Crystal; System; Functional; Remark; Infrared intensity I⊥ (per cell, field perpendicular to the surface plane) [km/mol]
α-cristobalite SiO₂(101) with a single-silanol density of 4.9 nm⁻²; "band of the antisymmetric deformation of CH3 bonded to C (2 modes per cell) at the reacting site before the step O-Ru(EtCp)* + N2H4 → O-Ru(NHNH2)* + EtCpH (earlier: Ru(EtCp)(dmpd) binds at O-H and loses dmpd as Hdmpd; dmpd = 2,4-dimethylpentadienyl), slab model with a cell area of 1.6 nm²"; r2SCAN+rVV10; not checked against measurements; 5.3